DFT results

CuAl2O4 (copper aluminate) (space group I4_1/amd) by DFT-r2SCAN => mean phonon frequency (Cu) 171 cm-1, mean phonon frequency (Al) 422 cm-1, mean phonon frequency (O) 507 cm-1
NaAlMo2O8 (sodium aluminum molybdate) (space group C2/c) by DFT-r2SCAN => mean phonon frequency (Na) 156 cm-1, mean phonon frequency (Al) 398 cm-1, mean phonon frequency (Mo) 302 cm-1, mean phonon frequency (O) 457 cm-1
trirutile lithium hexafluorotitanate by DFT-r2SCAN => mean phonon frequency (Li) 329 cm-1, mean phonon frequency (Ti) 360 cm-1, mean phonon frequency (F) 302 cm-1
Nb3O7F (space group Cm) by DFT-r2SCAN => mean phonon frequency (Nb) 256 cm-1, mean phonon frequency (O) 446 cm-1, mean phonon frequency (F) 289 cm-1
Zn(IO3)2 (space group P21) by DFT-r2SCAN => mean phonon frequency (Zn) 164 cm-1, mean phonon frequency (I) 197 cm-1, mean phonon frequency (O) 407 cm-1
Rb3Sr2UO6 (space group C2/m) by r²SCAN+U => mean phonon frequency (Rb) 90 cm-1, mean phonon frequency (Sr) 146 cm-1, mean phonon frequency (U) 148 cm-1, mean phonon frequency (O) 331 cm-1
CdBe4Te5 (space group I-4m2) by r²SCAN+rVV10 => mean phonon frequency (Cd) 105 cm-1, mean phonon frequency (Be) 425 cm-1, mean phonon frequency (Te) 117 cm-1
Mg6GeO8 (space group Fm-3m) by DFT-r2SCAN => mean phonon frequency (Mg) 344 cm-1, mean phonon frequency (Ge) 298 cm-1, mean phonon frequency (O) 471 cm-1
BaSnSi2O6 (space group Cmcm) by DFT-r2SCAN => mean phonon frequency (Ba) 100 cm-1, mean phonon frequency (Sn) 136 cm-1, mean phonon frequency (Si) 595 cm-1, mean phonon frequency (O) 477 cm-1
KTl4I5 (space group Immm) by r²SCAN+rVV10 => mean phonon frequency (K) 107 cm-1, mean phonon frequency (Tl) 41 cm-1, mean phonon frequency (I) 56 cm-1
Mg2TeSe (space group I-42d) by r²SCAN+rVV10 => mean phonon frequency (Mg) 238 cm-1, mean phonon frequency (Te) 96 cm-1, mean phonon frequency (Se) 132 cm-1
NiCoRhO4 (space group P4122) by r²SCAN+U => mean phonon frequency 353 cm-1, Debye temperature of the mean phonon frequency 678 K, widest phonon gap 16 cm-1, zero point energy 65.7 meV/atom, isochoric specific heat at 298 K 0.474 J/(g K)